We ran r²SCAN on B-Nb2O5 and found that its elastic constant (C11) is 300 GPa, its elastic constant (C12) is 97.5 GPa, its elastic constant (C13) is 81.7 GPa, its elastic constant (C22) is 208 GPa, its elastic constant (C23) is 78.6 GPa and its elastic constant (C33) is 174 GPa. When C12H11Br2CuN3 in P2_1 is calculated with r²SCAN+rVV10, the mean electron mass is 16.00 electron masses. When In2Co2Zr3 in Cmmm is calculated with r²SCAN, the energy of formation is -0.33 eV per atom. When YCu3Si2 in C2/m is calculated with r²SCAN, the interband ε2 (0.5 eV) is 77, the interband ε2 (0.75 eV) is 43, the interband ε2 (1 eV) is 33, the interband ε2 (1.25 eV) is 20, the interband ε2 (1.5 eV) is 17 and the interband ε2 (2 eV) is 12.